DFT results

RhAuSn2 (space group #164), Fe_Rh, 1 out of 9
functional: r²SCAN+rVV10
energy of substitution: 1.5 eV

IrZn2Ge, (0001) surface slab, slab thickness of about 8 Å, indexed in the ordered cell, Zn atoms nearest the surface replaced with Hg
functional: TASK
average DOS within approximately ±0.2 eV of the Fermi level: 0.416 states/eV per atom

PbCd2STe2 (space group P3m1), (11-20) surface, 4.7 Å film
functional: HSE06
mean distance to the closest neighbouring atom: 2.654 Å
extent of the slab's atomic coordinates along the surface normal: 2.798 Å
separation of the closest pair of atoms: 2.505 Å

Hf2Ge (space group #140), Li_Ge, 1 out of 8
functional: PBEsol
energy of substitution: 3.1 eV

Fe2P2O7(010) surface (space group #14), 9.8-Å-thick slab
functional: CHGNet 0.3.0 (machine-learned potential)
surface energy σ: 0.3 J/m2

C15 NbCo2 (space group Fd-3m), Sb substituting for Nb, 1 in 8
functional: PBEsol
average DOS within approximately ±0.4 eV of the Fermi level: 1.457 states/eV per atom

KZnP (space group #194)
functional: HSE06
formation energy from the elements: -0.5 eV atom⁻¹

TiVAl2 (space group P4/mmm), neutral V vacancy, 36-atom cell, from the pure elements
functional: r²SCAN
E_f: 1.7 eV

Sb6S2Se4Te3 (space group #1), V_S (q = 0) (site 1 of 2), 30-atom simulation cell, with respect to the elemental phases
functional: SevenNet-l3i5+D3(BJ) (machine-learned potential)
remark: doubtful: it relaxed to a cell whose proportions differ from the given one's by over 8%
E_f: 1.5 eV

Ca3Pt2In3(10-10) surface (space group #189), 6.4-Å-thick slab
functional: r²SCAN+SOC
surface energy σ: 0.9 J/m2

Nb2MoVS8 (space group #25)
functional: PBEsol
average DOS within approximately ±0.4 eV of the Fermi level: 0.525 states/eV per atom
spin polarization P close to the Fermi level: -6.45 %
largest on-site spin moment: 1.068 Bohr magnetons

Y3PtPd2Sn3(10-10) surface (space group #189), 6.4-Å-thick slab
functional: PBEsol
average DOS within approximately ±0.2 eV of the Fermi level: 0.756 states/eV per atom

Ir2Rh(001) surface (space group #141), 17.2-Å-thick slab
functional: HSE06
average DOS within approximately ±0.2 eV of the Fermi level: 0.800 states/eV per atom

CsMnCl3 (space group #160)
functional: HSE06
calculated maximum gap around the Fermi energy: 4.817 eV
calculated energy gap between occupied and unoccupied states: 4.817 eV
largest on-site spin moment: 4.535 Bohr magnetons

HfZr2SSe5 (space group #156), Br_Se (site 3 of 5), 1 out of 20
functional: OFR2
remark: doubtful: it includes the strain energy of another functional's geometry
energy of substitution: -0.1 eV

Ge7Si (space group Pm), P substituting for Ge (site 7 of 7), 1 in 28
functional: PBEsol+D3(BJ)
calculated energy gap between occupied and unoccupied states: 0.000 eV

HfZr4CN4 (space group I4mm), Ti substituting for Zr (site 3 of 4), 1 in 20
functional: PBEsol
energy of substitution: 0.4 eV

Hf4NiAl(101) surface (space group #124), 8.1-Å-thick slab
functional: SOGGA
remark: doubtful: it includes the strain energy of another functional's geometry
surface energy σ: 2.1 J/m2

Ti6Ga2O(111) surface (space group #225), 4.6-Å-thick slab
functional: r²SCAN
mean distance to the closest neighbouring atom: 2.220 Å
extent of the slab's atomic coordinates along the surface normal: 2.439 Å
separation of the closest pair of atoms: 2.038 Å

NbW2S4Te2 (space group #8)
functional: r²SCAN+rVV10
average layer spacing d_avg: 6.477 Å

Y2HfN3 (space group I4/mmm), Ta substituting for Y, 1 in 10
functional: r²SCAN-L
remark: doubtful: it includes the strain energy of another functional's geometry
energy of substitution: 1.9 eV

Ti5PtZn2 (space group #12), Ga_Zn, 1 out of 8
functional: r²SCAN
average DOS within approximately ±0.4 eV of the Fermi level: 1.085 states/eV per atom

PdCu4Ni2 (space group #2)
functional: HSE06
calculated band gap E_g: 0.0 eV

Cs2ScAgF6 (space group Fm-3m), (110) surface, 12.6 Å film
functional: r²SCAN
surface energy σ: 0.4 J/m2